Task: estimate the HSE06-D3(BJ)//r2SCAN+rVV10 with a ωB97M-V cluster correction result for the reaction N-Ti(NH2)2(NMe2)* + NH3 → N-Ti(NH2)3* + HNMe2 (co-reactant's ligand exchange; following N-H* + Ti(NMe2)4 → N-Ti(NMe2)3* + HNMe2 and then N-Ti(NMe2)3* + NH3 → N-Ti(NH2)(NMe2)2* + HNMe2 and then N-Ti(NH2)(NMe2)2* + NH3 → N-Ti(NH2)2(NMe2)* + HNMe2; the grafted Ti is bonded to one NH of the surface) on β-Si₃N₄(0001) (NH₂: 6.0/nm², NH: 6.0/nm²) (simulation box cross-sectional area: 1.50 nm2) (remark: not checked against measurements).
Answer: E(pre-reaction complex) − E(surface) − E(gas-phase reactant) -0.50 eV, ΔE_rxn (separated reactants → separated products) 0.24 eV, reaction energy from isolated reactants to adsorbed products (before desorption) 0.13 eV and energy change on desorption of the product molecule (adsorbed → gas) 0.11 eV

Task: estimate the rev-vdW-DF2//r2SCAN+rVV10 result for the etch step (*Si)2SiBr2 + HBr(g) → (*Si)SiBr3 + *SiH (HBr breaking the Si-Si back bond; once the site has reacted with 1 HBr) on Si(111), with one H on each top Si atom (1.15 nm² cell) (remark: not checked against measurements).
Answer: E_ads = E(surface + reactant) − E(surface) − E(reactant) -0.25 eV and reaction energy from separated reactants to product at the most favorable site found -0.35 eV

Task: estimate the HSE06-D3(BJ)//r2SCAN+rVV10 result for the ligand transfer F* + GeCl4 → Cl* + GeFCl3, which hands Cl to a top Si atom (originally bonded to 3 O and 1 F) on F-covered amorphous SiO₂ (4.1 F atoms/nm²) (periodic surface cell, 1.45 nm² in area) (remark: not checked against measurements; one patch of a glass that a learned potential made; the surface is metastable, as it has a lower form).
Answer: E_ads of the reactant prior to reaction (more negative = stronger binding) -0.67 eV, ΔE_rxn (separated reactants → separated products) 0.64 eV, reaction energy from the separated reactants to the adsorbed products, before desorption 0.49 eV and energy of the desorbed gaseous product relative to its adsorbed state 0.16 eV

Q: What does RPBE//r2SCAN+rVV10 give for the etch step (*Ge)3GeH + NF2(g) → (*Ge)3Ge• + NHF2(g) (NF2• taking H) on Ge(111) with a monolayer of H (one on each outermost Ge atom) (simulation box with 1.25 nm² in-plane area) (remark: not checked against measurements)?
A: The E_ads = E(surface + reactant) − E(surface) − E(reactant) is 0.08 eV, the ΔE (separated reactants → separated products) is -0.23 eV, the reaction energy from separated reactants to adsorbed products is -0.13 eV and the energy required to desorb the volatile reaction product is -0.10 eV.